Simulation summary

monoclinic BaPtAuBiSb(010) surface [P2<sub>1</sub>/m], 7.2 Å thick / HSE06 / work function: 3.88 eV
rhombohedral Cd<sub>2</sub>Zn<sub>3</sub>S<sub>3</sub>Se<sub>2</sub>(11-20) surface [R3m], 6.0 Å thick / HSE06 / surface energy: 0.37 J/m2
tetragonal Hf<sub>2</sub>TiNbN<sub>4</sub>(100) surface [I-4m2], 8.8 Å thick / PBEsol / calculated band gap: 0.00 eV
InAl2P3 [Cc] / HSE06 / calculated band gap: 2.34 eV
InAl6P4As3 [R3m], neutral In-on-Al antisite (site 3 of 6), 42-atom cell, from the pure elements / PBEsol (remark: doubtful: it relaxed to a cell whose proportions differ from the given one's by over 8%) / defect formation energy: 0.60 eV
Fe6Co, (11-20) film, about 10 Å thick ({321} on the underlying cubic axes), with Al for the outermost Fe / PBEsol / work function: 4.45 eV
trigonal Ba<sub>6</sub>As<sub>4</sub>BiSb [P31m] / r2SCAN / hole mass (harmonic mean over directions): 0.688 m_e / shear modulus (Hill average): 15.45 GPa / Young's modulus (Hill average): 40.10 GPa / energy of mixing from Ba3As2Bi and Ba3As2Sb in the P-62m structure: 0.446 meV/atom / Poisson's ratio (Hill average): 0.297 / longitudinal speed of sound in a polycrystal: 3.232 km/s
Cd3HgSe4 [Pmc21], (110) surface, 11.3 Å film / vdW-DF-cx / electron affinity: 4.68 eV